Simulation summary

## WC-type WN, +3.6% uniaxial strain along [1-100], other dimensions held
DFT (PBEsol) results
remark: doubtful
strain-induced change in total energy: 26.24 meV/atom

## Ru$_4$GeSi (P$\bar{6}$m2)
DFT (PBE) results
net magnetization: 0.07 Bohr magnetons per atom

## SnMg$_2$SiN$_4$ (I$\bar{4}$)
PET-OMAD-S (machine-learned potential) results
elastic stiffness c44: 113.6 GPa
ν$_H$: 0.293
isotropic aggregate V$_P$: 7.531 km s⁻¹
polycrystalline transverse sound velocity: 4.073 km s⁻¹
Debye temperature (elastic): 587.1 K

## In$_2$GaAs$_3$ (indium gallium arsenide) (Imm2)
SevenNet-l3i5 (machine-learned potential) results
volume: 27.6 Å³/atom